Computed values

compound  theory  remark  mass density [g/cc]  average coordination number  average nearest-neighbor bond length [angstrom]  energy of formation [eV atom⁻¹]
Fe50Co20Hf5B25 metallic glass (at.%)  DFT (r2SCAN)  a learned potential made the glass  8.182  12.0  2.458  -0.0497